## first transition state in the aqueous cleavage of the In-N bond of [In(OH)3-NH2]⁻ (a cluster model of InN in an alkali) by H3PO4, 3 further explicit waters, etchant at 1 mol/L, a path on which the metal first binds the new group; at this point: In-O forms
ωB97M-V/SMD//B3LYP-D4 results
WBI of the In–N bond to the leaving group: 0.37
intrinsic atomic orbital partial charge on the central indium atom: 1.56 e
partial charge on the leaving nitrogen from intrinsic atomic orbital analysis: -0.81 e
Wiberg bond index of the forming In–O bond: 0.07

## second intermediate in the aqueous cleavage of the In-N bond of [In(OH)3-NH2]⁻ (a cluster model of InN in an alkali) by HF2⁻, 3 further explicit waters, etchant at 1 mol/L, a path on which the metal first binds the new group; at this point: with the bond whole and a new group other than water on the metal
ωB97M-V/SMD//B3LYP-D4 results
remark: continuum solvation is poor at so high a charge
WBI of the In–N bond to the leaving group: 0.31
intrinsic atomic orbital partial charge on the central indium atom: 1.53 e
partial charge on the leaving nitrogen from intrinsic atomic orbital analysis: -0.81 e

## InCl₂(H₂O)-NH₂ dissolved in water, before any attack on the bond shown by the dash, its lowest tautomer has a proton moved
ωB97M-V/SMD//B3LYP-D4 results
WBI of the In–N bond to the leaving group: 0.40
intrinsic atomic orbital partial charge on the central indium atom: 1.39 e
partial charge on the leaving nitrogen from intrinsic atomic orbital analysis: -0.82 e
HOMO energy: -10.708 eV
LUMO level (possibly a diffuse orbital): 0.014 eV

## initial intermediate in aqueous-phase In–N bond breaking by H₃PO₄ in the In(OH)₂(H₂O)–NHIn(OH)₂(H₂O) cluster model of InN, 3 further explicit waters, etchant at 1 mol/L, a path on which the metal first binds the new group; at this point: with the bond whole and a new group other than water on the metal
ωB97M-V/SMD//B3LYP-D4 results
WBI of the In–N bond to the leaving group: 0.49
intrinsic atomic orbital partial charge on the central indium atom: 1.57 e
partial charge on the leaving nitrogen from intrinsic atomic orbital analysis: -1.00 e

## first TS of the aqueous In(OH)₂(H₂O)-NH₂ + HCl reaction (In-N bond breaking, cluster model of InN), 3 further explicit waters, etchant at 1 mol/L, its parts already together, a path on which the metal first binds the new group; at this point: In-Cl forms
ωB97M-V/SMD//B3LYP-D4 results
WBI of the In–N bond to the leaving group: 0.39
intrinsic atomic orbital partial charge on the central indium atom: 1.56 e
partial charge on the leaving nitrogen from intrinsic atomic orbital analysis: -0.81 e
Wiberg bond index of the forming In–Cl bond: 0.19

## the transition state in the aqueous cleavage of the In-N bond of In(OH)2(H2O)-NHIn(OH)2(H2O) (a cluster model of InN) by water, 3 further explicit waters, in pure water, hydrolysis; at this point: In-N breaks
ωB97M-V/SMD//B3LYP-D4 results
WBI of the In–N bond to the leaving group: 0.08
intrinsic atomic orbital partial charge on the central indium atom: 1.58 e
partial charge on the leaving nitrogen from intrinsic atomic orbital analysis: -1.02 e

## fourth transition state in the aqueous oxidation of the In-N bond of In(OH)2(H2O)-NH2 (a cluster model of InN) by Br2, 3 further explicit waters, etchant at 1 mol/L, multistep oxidation; at this point: In-N breaks
ωB97M-V/SMD//B3LYP-D4 results
WBI of the In–N bond to the leaving group: 0.06
intrinsic atomic orbital partial charge on the central indium atom: 1.42 e
partial charge on the leaving nitrogen from intrinsic atomic orbital analysis: -0.69 e

## third transition state in the aqueous cleavage of the In-N bond of [In(OH)3-NH2]⁻ (a cluster model of InN in an alkali) by HF2⁻, 3 further explicit waters, etchant at 1 mol/L, a path on which the metal first binds the new group; at this point: In-N breaks
ωB97M-V/SMD//B3LYP-D4 results
remark: continuum solvation is poor at so high a charge
WBI of the In–N bond to the leaving group: 0.13
intrinsic atomic orbital partial charge on the central indium atom: 1.53 e
partial charge on the leaving nitrogen from intrinsic atomic orbital analysis: -0.84 e

## transition state in the aqueous cleavage of the In-N bond of In(OH)F(H2O)-NHIn(OH)2(H2O) (a cluster model of InN) by water, 3 further explicit waters, in pure water, hydrolysis; at this point: In-N breaks
ωB97M-V/SMD//B3LYP-D4 results
WBI of the In–N bond to the leaving group: 0.07
intrinsic atomic orbital partial charge on the central indium atom: 1.62 e
partial charge on the leaving nitrogen from intrinsic atomic orbital analysis: -1.02 e